DFT results

H at an interstitial site in amorphous In-Sn-Zn oxide (In:Sn:Zn = 3:1:2 at. ratio), sample-averaged / DD-PBE0 + transition-state theory with r²SCAN prefactors (remark: a learned potential made the glass; the activation energy is too high, to judge by measurements on In-Ga-Zn oxides) / activation energy of diffusion for the defect in the +1 charge state, 100–400 °C: 1.09 eV
interstitial H in amorphous In-W oxide (In:W = 5:1), 165-atom sample no. 3 / HSE06 + transition-state theory with r²SCAN prefactors (remark: a learned potential made the glass; the activation energy is too high, to judge by measurements on In-Ga-Zn oxides) / activation energy of diffusion for the defect in the +1 charge state, 100–400 °C: 1.12 eV / log10 of the diffusion pre-exponential factor D0 in cm²/s, charge state +1, 100 to 400 °C: -1.7
hydrogen interstitial (H_i) in amorphous Ga-Zn oxide with Ga:Zn = 2:1, 168-atom supercell, sample 7 / HSE06 + transition-state theory with r²SCAN prefactors (remark: a learned potential made the glass; the activation energy is too high, to judge by measurements) / activation energy of diffusion for the defect in the +1 charge state, 100–400 °C: 0.95 eV / log10 of the diffusion pre-exponential factor D0 in cm²/s, charge state +1, 100 to 400 °C: -2.7
V_O in a-Ga-Zn-O (Ga:Zn = 5:1), 174-atom supercell, sample 5 / r²SCAN + transition-state theory (remark: a learned potential made the glass; not checked against measurements; corrected for the glass's own relaxation) / activation energy of diffusion for the defect in the +2 charge state, 100–400 °C: 1.34 eV / log10 of the diffusion pre-exponential factor D0 in cm²/s, charge state +2, 100 to 400 °C: -2.0
interstitial H in amorphous SnO2, 156-atom sample no. 5 / DD-PBE0 + transition-state theory with r²SCAN prefactors (remark: a learned potential made the glass; the activation energy is too high, to judge by measurements on In-Ga-Zn oxides) / activation energy of diffusion for the defect in the +1 charge state, 100–400 °C: 1.08 eV / log10 of the diffusion pre-exponential factor D0 in cm²/s, charge state +1, 100 to 400 °C: -1.5
H at an interstitial site in amorphous In-Sn-Zn oxide (In:Sn:Zn = 1:1:1 at. ratio), 150-atom supercell, sample 6 / HISS + transition-state theory with r²SCAN prefactors (remark: a learned potential made the glass; the activation energy is too high, to judge by measurements on In-Ga-Zn oxides) / activation energy of diffusion for the defect in the +1 charge state, 100–400 °C: 1.56 eV / log10 of the diffusion pre-exponential factor D0 in cm²/s, charge state +1, 100 to 400 °C: -1.1
H at an interstitial site in amorphous In-Al-Zn oxide (In:Al:Zn = 3:1:2 at. ratio), 154-atom supercell, sample 4 / HSE06 (relaxed in HSE06) + transition-state theory with r²SCAN prefactors (remark: a learned potential made the glass; the activation energy is too high, to judge by measurements on In-Ga-Zn oxides) / activation energy of diffusion for the defect in the +1 charge state, 100–400 °C: 1.40 eV / log10 of the diffusion pre-exponential factor D0 in cm²/s, charge state +1, 100 to 400 °C: -1.9
interstitial H in amorphous In-Hf-Zn oxide (In:Hf:Zn = 3:1:2), 145-atom sample no. 5 / r²SCAN + transition-state theory (remark: a learned potential made the glass; the activation energy is too high, to judge by measurements on In-Ga-Zn oxides) / activation energy of diffusion for the defect in the +1 charge state, 100–400 °C: 1.30 eV / log10 of the diffusion pre-exponential factor D0 in cm²/s, charge state +1, 100 to 400 °C: -1.6